HISS predicts that YSc4In3N8 (space group P2/m) has a calculated largest spacing between adjacent energy levels near the Fermi level of 2.694 eV and a calculated gap between the highest occupied and lowest unoccupied levels of 2.694 eV.

PET-OMat-S (machine-learned potential) predicts that Tl2ReCl6 (space group Fm-3m) (remark: not the ground state) has a volume of 28.7 A^3/atom.

HSE06 gives an YFeB(1 0 0) slab (space group #129) (12.3-Å-thick slab) a calculated VBM–CBM gap of 0.00 eV.

HSE06 gives a neutral La vacancy (next to 3 Au and 10 Zn) in La2PtAuZn4 (space group Amm2) (32-atom cell) an electronic density of states near the Fermi level (within about 0.4 eV) of 0.462 states/eV per atom.

PET-OMat-S (machine-learned potential) predicts that FeNi5 (space group #47) has a lowest zone-center optical phonon frequency (negative if imaginary) of 100.6 cm^-1.

HSE06 predicts that a Cs2ThH2S4(1 1 0) slab (space group #2) (9.8-Å-thick slab) has a calculated VBM–CBM gap of 3.60 eV.

HSE06 gives a Sn atom occupying a Ti lattice site in Ti3Zn3N (space group #227) (on 1 of 12 sublattice sites) an electronic density of states near the Fermi level (within about 0.4 eV) of 0.440 states/eV per atom.

r2SCAN gives a Na atom occupying a Ca lattice site in BaCaZnSe3 (space group #63) (on 1 of 6 sublattice sites) a substitution energy E_sub of 3.37 eV.

LDA predicts that a Sn atom occupying a P lattice site in RbAlPH (space group #186) (on 1 of 18 sublattice sites) has a calculated gap between the highest occupied and lowest unoccupied levels of 0.247 eV.

vdW-DF-cx predicts that a Ca2Au3Al4Si2(1 1 0) slab (space group #65) (12.2-Å-thick slab) has an electron work function of 3.81 eV.

HSE06 gives the (010) surface of Co4PdNi (space group Amm2) (5.1 Å film) (remark: doubtful: the run may have ended in a false, metastable or unconverged electronic or spin state) a net magnetic moment μ of 1.57 μ_B/atom.

HSE06 predicts that a (110) thin film of Ni4Zn (film thickness ~12 Å, {210}-oriented with respect to the parent cubic axes, Pt in place of the outermost Ni) has a net magnetic moment μ of 0.51 μ_B/atom.